Computed values

## MoOI3* → MoOI2* + I* on Mo(110) precovered with 8.0 O/nm², 1.12 nm² cell
r²SCAN+rVV10//rev-vdW-DF2 results
remark: the same calculation in rev-vdW-DF2 missed its lab check on clean surfaces' barriers; the barrier may be too high, as the path starts above the reactants' lowest state; the saddle has no imaginary mode on a rigid slab; the layer rearranges into a higher form than its reference, and a lower one may exist
difference in gas-referenced transition-state energy between the covered and clean surfaces (covered − clean): 2.77 eV

## TiNF(a) → TiF(a) + N(a) step on the TiN(100) slab with a terminating layer of N and Ti atoms
optB88-vdW//rev-vdW-DF2 results
remark: the same calculation in rev-vdW-DF2 missed its lab check
energy barrier for the surface reaction from the adsorbed initial state: 3.14 eV

## the reaction Mo(NH3)F6* → MoF6* + NH3* on Mo/N-terminated β-Mo2N(001)
rev-vdW-DF2 results
Mo-N bond length in the transition state (breaking bond): 3.40 angstrom
modulus of the imaginary harmonic frequency of the transition structure on a rigid slab: 76 cm⁻¹
net Bader charge on the adsorbate in the activated complex: -1.58 e
E_ZPE(TS) − E_ZPE(IS): -0.09 eV

## product adduct of the vapor-phase abstraction step WF6 + CH3 → WF5 + CH3F, doublet
ωB97M-V//ωB97X-D3(BJ) results
remark: not checked against measurements; strong spin-orbit coupling is left out
H_rel (298 K, separated reactants as zero): -42.2 kJ mol⁻¹

## slab model of the orthorhombic Pbcn ZrO2 (011) surface (free-standing, 8 cation layers), indexed on a 5.0 × 5.6 × 5.2 Å cell, bare
PBEsol on r²SCAN+rVV10 geometries results
remark: not checked against measurements; the Pbcn crystal isn't quite a minimum; the film left that phase as it relaxed, and what it became depends on the search
surface excess energy per unit area relative to the parent crystal, averaged over both sides: 1.406 J/m²
relative energy ΔE referenced to monoclinic P21/c bulk: 581.1 meV per cation
absolute vacuum-level difference between the two surfaces: 0.01 eV

## the reaction NH3* → NH2* + H* on Ru(0001) precovered with 1.3 dmbd per nm², 1.59 nm² cell, dmbd: 2,3-dimethylbutadiene
optB88-vdW//rev-vdW-DF2 results
remark: the same calculation in rev-vdW-DF2 missed its lab check on clean surfaces' barriers; the clean surface's cell may differ in width
difference in gas-referenced transition-state energy between the covered and clean surfaces (covered − clean): 0.13 eV

## cyclo[CH(SiCl2)CHCHCHCH] adsorbed on Si-terminated MnP-type RhSi(011) (axes b < a < c)
r²SCAN+rVV10//rev-vdW-DF2 results
remark: the same calculation in rev-vdW-DF2 missed its lab check
E_form using HCl, SiH4, CH4 and H2 gases as references: 1.86 eV

## elementary step NH2* + * → NH* + H* on Ni(111)
r²SCAN+rVV10//rev-vdW-DF2 results
remark: not checked against measurements
reaction energy at infinite separation of the adsorbed species: -0.31 eV

## methyl-terminated OSG (SiCOH) with Me/Si ≈ 0.67 (Si27C18O45H54 cell), reaction Si-CH3 + HCl → Si-Cl + CH4 of one molecule with one Si-CH3 bond, at one 1.85 Å bond picked for a low product, with the attacked Si bonded to 3 O and 1 C, and the leaving C to 3 H and 1 Si at angles of 111°, 111° and 111° to the bond, at the transition state
r²SCAN+rVV10 results
remark: the glass is a bond-switching model
net Bader charge of the silicon atom under attack: 3.16 e
Bader charge on the leaving C atom: -0.29 e
QTAIM charge of the molecule's Cl atom: -0.72 e
Bader charge of the transferred hydrogen: 0.02 e

## aluminum (Al), substitutional vanadium impurity
PBEsol results
remark: this method missed its lab check
V_rel: -6.3 Å³
dE_f/dε for biaxial strain in the (111) plane, tension positive: 36 meV/%
∂E_form/∂ε for [100] uniaxial loading with free lateral relaxation, tensile strain positive: 10 meV/%

## gaseous Zr(SiCl2F)F3
ωB97X-D3(BJ) results
molecular dipole moment: 0.53 D

## α-cristobalite SiO2(101) with 4.9 Q3 silanols (single Si-OH) per nm², reaction O-Hf(MeCp)2(OMe)* + O3 → O-Hf(MeCp)(OMe)(MeCpO3)* (oxidant's insertion; following O-H* + Hf(MeCp)2Me(OMe) → O-Hf(MeCp)2(OMe)* + CH4; the grafted Hf is bonded to one O of the surface), 1.63 nm² cell
transition-state theory on rev-vdW-DF2//r²SCAN+rVV10 results
remark: not checked against measurements; one determinant describes ozone poorly
log10 of the rate coefficient in s⁻¹ for the barrier crossing out of an intermediate at 100 °C: 11.1
log10 of the rate coefficient in s⁻¹ for the barrier crossing out of an intermediate at 200 °C: 11.4
log10 of the rate coefficient in s⁻¹ for the barrier crossing out of an intermediate at 300 °C: 11.7
log10 of the rate coefficient in s⁻¹ for the barrier crossing out of an intermediate at 400 °C: 11.8

## non-polar orthorhombic Hf0.5Zr0.5O2 (space group Pbcn) co-doped with 6.25 cat.% Lu and 6.25 cat.% Ta, stress-free, one quasi-random Hf14Zr14Lu2Ta2O64 cell
r²SCAN+rVV10 results
V per cation: 36.75 Å³

## bare (110) face of RuAl, N atom (bonded to 2 H and N, and to Ru of the surface; one of 2 alike) of intact adsorbed N2H4, coverage 1.00 per nm²
r²SCAN ΔSCF on r²SCAN+rVV10 geometries results
remark: not checked against measurements
N 1s XPS chemical shift vs. N bonded to 2 H and N in N2H4 vapor with the adsorbate-free substrate's work function added: 0.01 eV
ΔBE_initial(N 1s) vs N bonded to 2 H and N in gas-phase N2H4 (adsorbate-free surface WF added): 3.66 eV
screening contribution to the N 1s binding energy shift with respect to N bound to 2 H and N in gaseous N2H4 (adsorbate-free surface work function added): -3.65 eV

## cubic Ga3Lu [Pm-3m]
r2SCAN results
remark: not checked against measurements
contribution of open sheets to the total Fermi surface area: 79 %
relative Fermi surface area of closed electron-like pockets: 21 %

## the reaction Al(C2H5)3* → Al(C2H5)2* + C2H5* on Al/Ni-terminated NiAl(110) precovered with 3.0 (Cp) per nm², 1.64 nm² cell
harmonic transition-state theory on RPBE//rev-vdW-DF2 results
remark: may be too fast, as any rise to the separated fragments isn't counted; the reactant is unbound in this method, so this means little
log10 k_fwd (s⁻¹) at 200 °C: -13.2
log10 k_fwd (s⁻¹) at 300 °C: -9.0
log10 k_fwd (s⁻¹) at 400 °C: -6.1